Relaxed structures from a DFT study of a Ga vacancy near the interface of Al2SiO5 on GaN(0001)

They can include metastable forms and reference structures, such as a clean host or a free molecule. Learned potentials proposed many of the starting structures, and made any amorphous part.

A periodic cell (Al30Ga74H4N75O76Si15, charge +4, net moment 1 μB), relaxed in r2SCAN:
274
Lattice="11.4785 0 0 -0.4415 11.47 0 0.5053 -0.5656 23.5528" pbc="T T T"
N 7.262 8.628 0.024
N 0.471 1.667 0.057
N 8.085 5.568 0.074
N 10.299 7.862 0.062
N 1.003 10.164 0.05
N 9.41 10.888 0.095
N 2.71 3.976 0.204
Ga 8.477 0.732 0.476
Ga 5.423 1.497 0.455
Ga 7.611 3.744 0.525
Ga 4.601 4.548 0.491
Ga 1.374 5.373 0.539
Ga 3.658 7.556 0.487
Ga 5.873 9.849 0.527
Ga 2.842 10.54 0.545
Ga 2.245 2.115 0.61
Ga 10.707 3.018 0.63
Ga 9.881 6.025 0.575
Ga 6.725 6.86 0.588
Ga 0.589 8.366 0.644
Ga 8.953 9.097 0.703
Ga -0.316 11.397 0.738
N 8.498 0.695 2.48
N 5.432 1.451 2.45
N 7.63 3.747 2.514
N 4.571 4.52 2.535
N 3.627 7.569 2.521
N 5.862 9.89 2.518
N 2.773 10.616 2.528
N 2.336 2.18 2.597
N 10.736 2.981 2.625
Ga 2.772 4.02 2.575
N 1.415 5.328 2.564
N 9.835 6.056 2.559
N 6.742 6.83 2.57
N 0.572 8.357 2.595
N 8.971 9.127 2.637
N 0.136 -0.031 2.694
Ga 6.744 0.186 3.142
Ga 3.695 0.913 3.117
Ga 8.935 2.465 3.14
Ga 5.868 3.22 3.104
Ga 8.055 5.54 3.144
Ga 4.967 6.32 3.115
Ga 4.1 9.347 3.14
Ga 11.136 4.785 3.172
Ga 1.9 7.09 3.191
Ga 10.281 7.834 3.208
Ga 7.177 8.615 3.173
Ga 1.028 10.135 3.22
Ga 9.377 10.919 3.219
Ga 0.604 1.754 3.277
N 3.82 0.745 5.047
N 6.744 0.178 5.126
N 8.94 2.447 5.117
N 5.847 3.208 5.092
N 11.106 4.764 5.14
N 8.025 5.521 5.124
N 4.936 6.297 5.101
N 7.167 8.611 5.142
N 4.075 9.329 5.13
N 1.868 7.071 5.159
N 10.266 7.839 5.172
N 0.992 10.141 5.189
N 9.406 10.921 5.18
N 0.699 1.783 5.398
Ga 8.495 0.677 5.802
Ga 5.432 1.447 5.779
Ga 10.602 3.04 5.837
Ga 7.637 3.729 5.759
Ga 4.833 4.588 5.838
Ga 9.752 6.078 5.774
Ga 6.733 6.84 5.754
Ga 3.64 7.566 5.8
Ga 0.525 8.383 5.834
Ga 8.927 9.119 5.794
Ga 5.829 9.864 5.776
Ga 2.751 10.57 5.825
Ga 11.588 -0.126 5.904
Ga 1.167 5.501 5.887
N 1.729 2.471 6.051
N 1.87 2.358 7.312
N 8.483 0.672 7.747
N 5.358 1.451 7.717
N 10.604 2.986 7.749
N 7.549 3.72 7.706
N 4.463 4.476 7.681
N 1.379 5.286 7.735
N 9.797 6.029 7.709
N 6.665 6.773 7.699
N 3.614 7.532 7.736
N 8.896 9.069 7.744
N 5.797 9.852 7.733
N 11.518 -0.16 7.833
N 0.543 8.348 7.781
N 2.71 10.578 7.784
Ga 2.709 4.039 8.322
Ga 8.017 5.522 8.323
Ga 6.735 0.154 8.359
Ga 0.327 1.629 8.414
Ga 8.855 2.458 8.418
Ga 5.801 3.22 8.404
Ga 11.078 4.753 8.411
Ga 4.922 6.28 8.428
Ga 1.863 7.078 8.432
Ga 10.24 7.812 8.386
Ga 7.127 8.555 8.371
Ga 4.073 9.265 8.45
Ga 3.846 0.675 8.526
Ga 0.955 10.107 8.536
Ga 9.292 10.817 8.472
N 8.044 5.527 10.232
N 6.677 0.206 10.262
N 0.467 1.668 10.325
N 5.782 3.245 10.317
N 2.702 3.955 10.265
N 11.131 4.733 10.32
N 1.866 7.022 10.334
N 10.275 7.794 10.309
N 7.105 8.541 10.296
N 3.619 0.879 10.384
N 8.908 2.465 10.354
N 4.904 6.224 10.354
N 4.041 9.268 10.384
N 9.271 10.828 10.43
N 0.951 10.142 10.515
Ga 2.246 2.176 10.873
Ga 7.571 3.787 10.893
Ga 9.793 6.028 10.89
Ga 6.69 6.754 10.913
Ga 5.817 9.854 10.924
Ga 8.403 0.682 11.011
Ga 5.403 1.448 10.987
Ga 10.657 2.987 11.016
Ga 1.396 5.268 10.981
Ga 0.541 8.285 10.986
Ga 8.865 8.986 11.039
Ga 11.45 -0.096 11.088
Ga 4.462 4.479 11.059
Ga 3.609 7.491 11.141
Ga 2.777 10.526 11.178
H 8.955 8.59 12.504
O 6.048 10.391 12.594
O 2.212 2.061 12.711
O 7.544 3.82 12.723
O 9.769 5.657 12.71
O 6.822 6.39 12.681
O 5.441 1.808 12.811
O 0.955 8.151 12.765
O 11.075 0.364 12.904
O 8.343 1.077 12.853
O 11.088 3.136 12.877
O 4.103 4.138 12.897
O 1.159 5.419 12.86
O 3.547 7.025 12.893
O 3.331 10.37 12.899
Al 7.104 2.247 13.444
Al 0.605 1.763 13.535
Al 11.105 4.809 13.529
Al 8.174 5.419 13.549
Al 3.836 2.218 13.615
Al 2.13 6.624 13.815
Al 9.494 0.163 13.919
O 8.133 10.074 14.033
Si 6.444 10.079 14.098
Si 0.536 8.803 14.196
Al 6.32 7.034 14.291
Si 4.254 4.743 14.446
O 10.47 8.863 14.449
O 1.319 10.19 14.422
Si 2.865 10.759 14.392
O 3.431 0.859 14.61
O 8.094 7.012 14.633
O 5.901 8.648 14.577
O 5.551 5.564 14.823
O 8.825 4.447 14.869
Al 8.823 8.606 14.877
O 6.465 -0.271 15.148
O 7.125 2.418 15.101
O 4.067 3.23 15.128
O 2.935 5.497 15.105
O 1.148 7.533 15.09
O 0.803 1.76 15.198
O 11.218 5.242 15.289
O 9.748 0.77 15.475
O 3.551 10.269 15.848
Si 9.788 4.758 16.06
O 8.623 9.197 16.449
Al 0.094 6.766 16.456
Al 1.075 0.86 16.589
Si 6.69 2.456 16.596
Al 5.616 -0.36 16.651
O 5.319 1.542 16.85
Al 3.642 2.423 16.785
O 10.125 3.406 16.939
O 0.759 10.607 16.876
Al 9.509 1.362 17.031
O 1.777 3.523 17.031
Al 2.777 5.06 16.987
O 9.698 6.138 16.951
O 6.645 3.909 17.244
O 2.705 0.997 17.303
O 1.462 6.196 17.435
O 11.158 8.174 17.403
Al 2.658 10.656 17.398
O 7.793 1.618 17.538
O 4.034 3.92 17.744
O 3.898 6.643 17.691
O 6.708 6.82 17.727
Al 0.252 3.262 17.787
Si 8.144 9.708 17.849
O 6.533 10.142 17.753
O 11.317 1.408 17.911
Si 0.394 9.448 17.972
O 9.378 -0.273 18.23
Al 8.433 6.769 18.221
O 2.028 9.082 18.197
O 4.215 10.828 18.214
Al 2.415 7.356 18.435
Si 5.321 6.931 18.519
Al 5.58 4.108 18.595
O 8.428 8.466 18.869
Al 5.447 10.092 19.212
O 11.261 10.205 19.229
Al 10.758 0.149 19.256
O 11.348 4.096 19.291
O 8.833 5.337 19.267
O 4.961 8.324 19.317
Al 7.544 1.733 19.376
O 9.162 2.562 19.482
O 5.399 5.61 19.552
O 6.195 2.826 19.66
Si 9.74 4.114 19.693
O 7.109 0.086 19.947
O 2.089 6.968 20.04
O 10.694 0.914 20.909
O 5.366 10.051 21.088
O 1.785 -0.349 21.311
O 1.44 2.577 21.332
O 10.078 3.848 21.331
O 9.408 7.294 21.298
O 6.379 7.512 21.336
O 8.077 9.889 21.35
O 7.665 1.957 21.356
O 2.345 4.742 21.36
Al 5.699 5.889 21.448
O 2.938 9.035 21.39
Al 9.439 2.152 21.52
O 4.622 2.666 21.482
Si 6.265 2.947 21.482
Al 0.45 4.242 21.464
O 6.727 4.489 21.509
O 0.315 6.045 21.476
Si 2.435 6.38 21.481
O 4.072 6.684 21.516
Al 4.637 8.442 21.464
O 0.239 8.673 21.461
Si 6.78 10.822 21.459
Al 7.96 8.163 21.644
Al 0.837 0.995 21.736
Al 3.052 3.224 21.831
Si 10.892 7.331 21.845
Si 1.531 9.608 21.808
H 4.084 0.336 22.527
H 8.555 5.007 22.605
H 9.945 10.248 22.628
N 7.206 -0.335 23.251
N 9.492 1.94 23.437
N 6.359 2.694 23.42
N 2.328 6.565 23.37
N 4.129 0.351 23.549
N 11.686 4.178 23.49
N 5.504 5.745 23.52
N 4.66 8.747 23.477

A periodic cell (Al30Ga74H4N75O76Si15, charge +1, net moment 2 μB), relaxed in r2SCAN:
274
Lattice="11.4785 0 0 -0.4415 11.47 0 0.5053 -0.5656 23.5528" pbc="T T T"
N 3.602 0.909 0.002
N 0.468 1.659 0.046
N 7.245 8.604 0.042
N 0.996 10.133 0.03
N 2.697 3.959 0.09
N 8.076 5.552 0.08
N 10.287 7.847 0.061
N 9.389 10.87 0.077
Ga 8.468 0.723 0.495
Ga 5.401 1.488 0.469
Ga 7.58 3.73 0.543
Ga 3.643 7.53 0.523
Ga 2.247 2.164 0.64
Ga 10.691 3.004 0.634
Ga 4.52 4.512 0.553
Ga 1.41 5.301 0.602
Ga 9.878 6.005 0.599
Ga 6.701 6.828 0.619
Ga 5.856 9.83 0.555
Ga 2.825 10.535 0.556
Ga 0.588 8.333 0.651
Ga 8.942 9.082 0.721
Ga -0.325 11.377 0.712
N 5.421 1.439 2.449
N 8.488 0.687 2.483
N 7.604 3.738 2.518
N 3.618 7.551 2.533
N 5.853 9.877 2.53
N 2.764 10.592 2.52
N 2.314 2.161 2.575
N 10.702 2.983 2.58
N 4.517 4.489 2.553
N 1.424 5.29 2.576
N 9.825 6.042 2.565
N 6.721 6.809 2.586
N 0.566 8.329 2.591
N 8.954 9.106 2.643
N -0.327 11.384 2.633
Ga 2.744 3.969 3.031
Ga 3.668 0.899 3.119
Ga 5.844 3.212 3.141
Ga 6.733 0.182 3.162
Ga 0.551 1.711 3.248
Ga 8.927 2.466 3.17
Ga 11.132 4.766 3.204
Ga 8.046 5.525 3.173
Ga 4.945 6.284 3.156
Ga 1.887 7.06 3.223
Ga 10.275 7.818 3.227
Ga 7.164 8.595 3.202
Ga 4.086 9.332 3.167
Ga 1.015 10.116 3.225
Ga 9.373 10.904 3.229
N 3.87 0.7 5.026
N 6.76 0.175 5.134
N 8.931 2.474 5.134
N 5.824 3.217 5.116
N 2.574 3.847 5.128
N 8.032 5.525 5.138
N 4.916 6.254 5.132
N 4.082 9.318 5.142
N 0.556 1.771 5.168
N 11.117 4.777 5.155
N 1.864 7.051 5.18
N 10.267 7.834 5.178
N 7.165 8.591 5.161
N 0.999 10.125 5.181
N 9.415 10.913 5.181
N 2.376 2.696 5.605
Ga 0.168 -0.018 5.832
Ga 8.517 0.694 5.796
Ga 5.439 1.447 5.797
Ga 10.706 2.987 5.795
Ga 7.612 3.735 5.768
Ga 4.591 4.499 5.815
Ga 1.334 5.331 5.84
Ga 9.791 6.052 5.779
Ga 6.705 6.802 5.769
Ga 3.635 7.554 5.807
Ga 0.544 8.356 5.83
Ga 8.941 9.121 5.797
Ga 5.836 9.864 5.786
Ga 2.751 10.574 5.838
N 8.488 0.693 7.746
N 5.335 1.469 7.734
N 10.729 2.969 7.749
N 7.595 3.726 7.722
N 4.445 4.467 7.726
N 9.823 6.037 7.722
N 6.679 6.786 7.718
N 3.631 7.566 7.748
N 5.816 9.871 7.74
N 11.603 -0.055 7.802
N 1.439 5.226 7.756
N 0.57 8.35 7.783
N 8.933 9.107 7.751
N 2.733 10.653 7.794
Ga 8.04 5.533 8.316
Ga 6.702 0.195 8.351
Ga 3.577 0.974 8.445
Ga 0.606 1.73 8.429
Ga 8.949 2.468 8.385
Ga 5.818 3.239 8.383
Ga 2.701 3.876 8.423
Ga 11.134 4.755 8.383
Ga 4.915 6.271 8.415
Ga 1.888 7.041 8.41
Ga 10.268 7.826 8.372
Ga 7.149 8.581 8.361
Ga 4.065 9.34 8.438
Ga 9.361 10.888 8.427
Ga 0.984 10.138 8.49
N 8.065 5.547 10.238
N 6.703 0.228 10.267
N 8.944 2.491 10.34
N 5.806 3.264 10.318
N 11.157 4.755 10.323
N 1.887 7.045 10.332
N 10.299 7.812 10.305
N 7.135 8.566 10.298
N 3.628 0.912 10.412
N 0.5 1.694 10.391
N 2.732 3.996 10.389
N 4.927 6.25 10.362
N 4.061 9.295 10.384
N 9.308 10.86 10.404
N 0.973 10.165 10.497
Ga 2.28 2.202 10.935
Ga 7.593 3.795 10.863
Ga 9.82 6.042 10.869
Ga 6.709 6.777 10.895
Ga 5.838 9.881 10.903
Ga 8.434 0.712 10.969
Ga 5.4 1.462 10.955
Ga 10.689 3.006 11.002
Ga 1.422 5.296 10.984
Ga 0.571 8.317 10.958
Ga 8.901 9.02 11.007
Ga 11.48 -0.068 11.069
Ga 4.495 4.504 11.069
Ga 3.63 7.519 11.125
Ga 2.807 10.58 11.139
H 9.009 8.663 12.486
O 6.017 10.361 12.604
O 7.566 3.831 12.707
O 9.783 5.678 12.709
O 6.827 6.404 12.678
O 8.346 1.084 12.834
O 5.452 1.815 12.807
O 2.226 2.092 12.786
O 0.956 8.181 12.76
O 11.082 0.37 12.916
O 11.09 3.157 12.901
O 4.158 4.157 12.929
O 1.175 5.451 12.878
O 3.563 7.065 12.897
O 3.309 10.415 12.897
Al 7.11 2.26 13.418
Al 0.603 1.778 13.541
Al 11.125 4.834 13.509
Al 8.181 5.431 13.518
Al 3.865 2.231 13.627
Al 2.152 6.648 13.81
Al 9.497 0.178 13.894
O 8.132 10.089 14.021
Si 6.444 10.082 14.097
Si 0.547 8.82 14.191
Al 6.339 7.046 14.285
O 1.326 10.207 14.445
Si 2.87 10.783 14.392
Si 4.278 4.758 14.464
O 10.486 8.879 14.474
O 8.114 7.034 14.62
O 5.922 8.654 14.614
O 3.464 0.88 14.657
O 8.768 4.473 14.879
O 5.563 5.594 14.854
Al 8.829 8.629 14.858
O 7.109 2.409 15.086
O 2.95 5.51 15.113
O 1.155 7.542 15.089
O 6.466 -0.275 15.157
O 0.781 1.737 15.212
O 4.088 3.246 15.152
O 11.196 5.249 15.282
O 9.721 0.763 15.467
O 3.549 10.266 15.854
Si 9.762 4.759 16.045
Al 0.095 6.76 16.443
O 8.623 9.226 16.43
Al 1.067 0.835 16.593
Si 6.675 2.444 16.582
Al 5.611 -0.372 16.653
Al 3.633 2.406 16.773
O 5.309 1.526 16.851
O 10.106 3.378 16.881
O 0.759 10.587 16.884
Al 9.495 1.374 17.015
O 1.771 3.518 16.995
Al 2.778 5.051 16.983
O 9.688 6.121 16.962
O 6.615 3.9 17.225
O 2.693 0.984 17.317
O 1.46 6.188 17.429
O 11.154 8.157 17.406
Al 2.655 10.641 17.403
O 7.778 1.611 17.528
Al 11.714 3.25 17.73
O 3.89 6.622 17.699
O 6.705 6.796 17.733
O 4.013 3.896 17.76
Si 8.141 9.705 17.838
O 6.527 10.132 17.756
O 11.307 1.397 17.897
Si 0.386 9.431 17.978
O 9.363 -0.276 18.233
Al 8.426 6.745 18.231
O 2.021 9.065 18.204
O 4.211 10.813 18.222
Si 5.318 6.908 18.527
Al 2.409 7.336 18.45
Al 5.57 4.09 18.597
O 8.434 8.452 18.838
O 11.318 4.105 19.198
Al 5.444 10.072 19.219
O 11.237 10.196 19.219
Al 10.743 0.15 19.256
O 8.816 5.313 19.273
O 4.963 8.309 19.298
Al 7.541 1.721 19.38
O 9.161 2.543 19.453
O 6.203 2.817 19.64
O 5.387 5.591 19.554
Si 9.746 4.093 19.672
O 7.1 0.072 19.957
O 2.071 6.963 20.054
O 10.679 0.899 20.907
O 5.357 10.027 21.087
O 1.754 -0.374 21.292
O 7.662 1.959 21.345
O 1.419 2.562 21.298
O 10.102 3.817 21.302
O 2.329 4.723 21.307
O 9.392 7.29 21.298
O 6.364 7.49 21.343
O 8.054 9.853 21.343
O 4.613 2.617 21.419
O 0.233 8.645 21.444
O 2.935 9.039 21.364
Al 9.432 2.138 21.535
Si 6.247 2.931 21.5
Al 0.454 4.229 21.536
O 6.709 4.473 21.5
Al 5.679 5.868 21.491
O 0.286 6.022 21.468
Si 2.426 6.352 21.491
O 4.059 6.671 21.506
Al 4.62 8.428 21.502
Si 6.767 10.799 21.473
Al 0.831 0.985 21.742
Al 7.939 8.135 21.686
Al 3.049 3.203 21.784
Si 1.522 9.588 21.803
Si 10.877 7.313 21.852
H 4.065 0.338 22.533
H 8.541 4.998 22.611
H 9.898 10.226 22.611
N 7.192 -0.349 23.25
N 9.47 1.93 23.432
N 6.324 2.689 23.414
N 2.319 6.522 23.37
N 11.692 4.168 23.498
N 5.482 5.711 23.531
N 4.644 8.726 23.482

A periodic cell (Al30Ga74H4N75O76Si15, charge +2, net moment 1 μB), relaxed in r2SCAN:
274
Lattice="11.4785 0 0 -0.4415 11.47 0 0.5053 -0.5656 23.5528" pbc="T T T"
N 3.63 0.908 -0.001
N 7.27 8.62 0.033
N 0.485 1.657 0.06
N 8.098 5.558 0.077
N 10.306 7.854 0.07
N 1.01 10.154 0.055
N 9.422 10.882 0.103
N 2.721 3.965 0.193
Ga 8.486 0.724 0.494
Ga 5.426 1.488 0.479
Ga 7.62 3.733 0.541
Ga 4.604 4.537 0.508
Ga 3.668 7.548 0.514
Ga 5.878 9.842 0.547
Ga 2.26 2.106 0.643
Ga 1.397 5.356 0.57
Ga 9.89 6.017 0.602
Ga 6.732 6.848 0.604
Ga 2.85 10.539 0.578
Ga 10.724 2.998 0.665
Ga 0.601 8.356 0.66
Ga 8.962 9.093 0.722
Ga -0.302 11.394 0.764
N 8.512 0.688 2.485
N 5.442 1.443 2.45
N 7.646 3.738 2.517
N 4.583 4.511 2.535
N 3.638 7.555 2.524
N 5.873 9.882 2.521
N 2.783 10.605 2.53
N 2.352 2.166 2.601
N 10.759 2.963 2.645
Ga 2.788 3.994 2.634
N 1.432 5.31 2.578
N 9.849 6.045 2.571
N 6.753 6.821 2.576
N 0.585 8.339 2.601
N 8.985 9.122 2.647
N 0.155 -0.034 2.708
Ga 5.88 3.203 3.124
Ga 4.977 6.308 3.139
Ga 6.751 0.184 3.167
Ga 3.714 0.892 3.231
Ga 8.953 2.455 3.169
Ga 11.147 4.769 3.201
Ga 8.065 5.529 3.165
Ga 1.913 7.074 3.216
Ga 10.294 7.826 3.229
Ga 7.187 8.611 3.192
Ga 4.106 9.342 3.167
Ga 1.046 10.123 3.241
Ga 9.396 10.919 3.245
Ga 0.646 1.744 3.351
N 6.779 0.172 5.128
N 3.746 0.817 5.094
N 8.962 2.446 5.133
N 5.866 3.2 5.091
N 8.038 5.515 5.134
N 4.945 6.272 5.112
N 7.183 8.604 5.15
N 4.091 9.29 5.13
N 11.11 4.756 5.155
N 1.881 7.023 5.174
N 10.278 7.829 5.183
N 1.013 10.11 5.189
N 9.441 10.926 5.196
N 0.723 1.799 5.46
Ga 5.373 1.408 5.746
Ga 8.506 0.672 5.813
Ga 7.645 3.714 5.766
Ga 4.827 4.555 5.849
Ga 9.769 6.066 5.787
Ga 6.738 6.832 5.762
Ga 3.65 7.555 5.81
Ga 0.551 8.364 5.84
Ga 8.947 9.125 5.801
Ga 5.83 9.87 5.771
Ga 2.793 10.628 5.781
Ga 0.17 -0.103 5.906
Ga 10.66 3.004 5.852
Ga 1.207 5.422 5.903
N 1.821 2.507 6.112
N 2.063 2.227 7.512
N 5.338 1.461 7.699
N 7.55 3.728 7.712
N 4.443 4.486 7.691
N 9.793 6.034 7.722
N 6.662 6.78 7.706
N 3.613 7.549 7.744
N 5.795 9.859 7.727
N 11.519 -0.134 7.841
N 8.462 0.677 7.759
N 10.611 2.988 7.774
N 1.376 5.283 7.761
N 0.539 8.344 7.786
N 8.897 9.078 7.75
N 2.705 10.588 7.757
Ga 6.672 0.182 8.341
Ga 3.585 0.901 8.284
Ga 2.678 3.982 8.331
Ga 8.01 5.526 8.323
Ga 0.385 1.664 8.419
Ga 8.861 2.46 8.411
Ga 5.787 3.213 8.373
Ga 11.076 4.752 8.414
Ga 4.907 6.287 8.421
Ga 1.868 7.077 8.426
Ga 10.24 7.82 8.385
Ga 7.117 8.572 8.361
Ga 4.044 9.327 8.421
Ga 0.965 10.121 8.5
Ga 9.293 10.84 8.459
N 8.035 5.539 10.238
N 6.655 0.219 10.259
N 3.568 0.927 10.274
N 5.769 3.264 10.297
N 2.691 3.978 10.291
N 11.121 4.746 10.333
N 1.86 7.04 10.336
N 10.27 7.806 10.315
N 7.097 8.555 10.292
N 0.447 1.683 10.351
N 8.893 2.478 10.357
N 4.895 6.244 10.357
N 4.027 9.292 10.369
N 9.256 10.84 10.428
N 0.937 10.157 10.498
Ga 5.338 1.458 10.907
Ga 2.235 2.189 10.871
Ga 7.55 3.792 10.875
Ga 9.785 6.039 10.885
Ga 6.679 6.77 10.904
Ga 5.8 9.873 10.898
Ga 8.379 0.695 10.986
Ga 10.642 2.995 11.009
Ga 4.449 4.493 11.037
Ga 1.395 5.283 10.968
Ga 0.543 8.309 10.972
Ga 8.855 9 11.028
Ga 11.438 -0.083 11.068
Ga 3.603 7.523 11.127
Ga 2.773 10.597 11.091
H 8.944 8.596 12.496
O 6.011 10.33 12.598
O 2.201 2.074 12.723
O 7.521 3.825 12.714
O 9.759 5.661 12.715
O 6.816 6.408 12.681
O 8.308 1.074 12.842
O 5.405 1.808 12.765
O 0.947 8.157 12.765
O 3.289 10.489 12.849
O 11.055 0.37 12.903
O 11.073 3.147 12.888
O 4.107 4.161 12.894
O 1.163 5.435 12.86
O 3.546 7.07 12.894
Al 7.061 2.245 13.41
Al 0.589 1.767 13.523
Al 11.111 4.822 13.506
Al 8.157 5.419 13.533
Al 3.828 2.234 13.597
Al 2.127 6.649 13.798
Al 9.473 0.178 13.898
O 8.123 10.082 14.024
Si 6.435 10.073 14.097
Si 0.534 8.816 14.191
Al 6.324 7.045 14.291
Si 4.254 4.76 14.435
O 1.323 10.201 14.416
Si 2.857 10.802 14.364
O 10.472 8.883 14.457
O 3.425 0.899 14.644
O 8.099 7.024 14.629
O 5.911 8.652 14.631
O 5.547 5.582 14.829
O 8.763 4.46 14.883
Al 8.82 8.621 14.861
O 6.46 -0.266 15.14
O 7.075 2.415 15.075
O 4.07 3.248 15.121
O 2.934 5.513 15.096
O 1.139 7.541 15.091
O 0.776 1.732 15.192
O 11.193 5.241 15.274
O 9.713 0.769 15.465
O 3.544 10.281 15.821
Si 9.763 4.754 16.043
Al 0.089 6.756 16.448
O 8.633 9.217 16.436
Al 5.608 -0.366 16.637
Al 1.063 0.828 16.575
Si 6.667 2.448 16.578
O 5.301 1.53 16.844
Al 3.62 2.405 16.75
O 10.111 3.381 16.889
O 0.753 10.577 16.865
Al 9.497 1.378 17.015
O 1.776 3.512 16.976
Al 2.778 5.049 16.966
O 9.694 6.122 16.955
O 6.618 3.898 17.234
O 2.687 0.979 17.302
O 1.463 6.182 17.423
O 11.154 8.151 17.42
Al 2.654 10.638 17.378
O 7.777 1.616 17.522
Al 0.247 3.247 17.726
O 4.013 3.895 17.744
O 3.899 6.624 17.688
O 6.714 6.799 17.733
Si 8.147 9.707 17.841
O 6.535 10.138 17.751
O 11.313 1.396 17.888
Si 0.391 9.43 17.974
O 9.37 -0.273 18.234
Al 8.436 6.752 18.228
O 2.027 9.063 18.191
O 4.211 10.803 18.2
Al 2.414 7.334 18.436
Si 5.323 6.911 18.519
Al 5.561 4.085 18.595
O 8.436 8.457 18.848
Al 10.757 0.153 19.249
O 11.343 4.095 19.208
Al 5.445 10.074 19.206
O 11.259 10.205 19.22
O 8.841 5.321 19.273
O 4.966 8.309 19.3
Al 7.552 1.729 19.372
O 9.174 2.549 19.45
O 5.391 5.591 19.55
O 6.202 2.817 19.656
Si 9.765 4.096 19.668
O 7.105 0.085 19.953
O 2.09 6.944 20.042
O 10.704 0.906 20.905
O 5.367 10.036 21.079
O 1.785 -0.364 21.309
O 7.688 1.967 21.345
O 1.444 2.57 21.341
O 10.119 3.822 21.304
O 9.412 7.294 21.301
O 6.385 7.502 21.335
O 8.074 9.872 21.34
O 2.349 4.732 21.37
O 2.938 9.019 21.384
Al 9.457 2.141 21.534
O 4.632 2.665 21.47
Si 6.277 2.943 21.493
Al 0.465 4.233 21.534
O 6.738 4.486 21.502
Al 5.704 5.88 21.463
O 0.309 6.029 21.482
Si 2.445 6.37 21.491
O 4.079 6.677 21.511
Al 4.638 8.436 21.494
O 0.247 8.658 21.462
Si 6.78 10.809 21.463
Al 0.846 0.985 21.748
Al 7.962 8.152 21.667
Al 3.063 3.213 21.844
Si 1.537 9.597 21.822
Si 10.895 7.32 21.858
H 4.089 0.328 22.53
H 8.568 5.002 22.609
H 9.963 10.241 22.637
N 7.212 -0.34 23.247
N 9.508 1.933 23.442
N 6.368 2.687 23.414
N 2.337 6.552 23.375
N 11.699 4.167 23.514
N 5.511 5.736 23.518
N 4.665 8.739 23.479
